Computed values

At the RPBE//rev-vdW-DF2 level, CH3C(C)CHC(C)CH2(a) → CH3C(C)CH(a) + CH2CC(a) on the ruthenium (10-15) surface shows an intrinsic activation energy of the surface step, from the adsorbed reactant of 1.06 eV.